Computed values

When an In dangling-bond defect (two In–P back bonds, one In–O) in the interfacial region of Al2O3 on In-terminated InP(001) (0.5 Å into the InP from interface 1, the upper cation-terminated (001) face of InP against Al2O3, total charge 0, reaction: In-H → bare In + H in a nearby bond) is calculated with HSE (remark: one path at one site in one model; the bonds that change differ from those named; not checked against measurements), the forward activation energy is 1.43 eV, the Ea,rev is 0.62 eV and the ΔE_rxn is 0.81 eV.

We ran PBEsol (partly with r²SCAN force constants) + T-matrix on a Be_Ge center in diamond-cubic germanium (q = -2) (remark: not checked against measurements; from a small supercell, whose images affect the defect strongly; the host's gap nearly or wholly closes in this functional) and found that its ν_res, lowest resonant scattering frequency of phonons, sharp or broad, from phase shifts is 3.3 THz.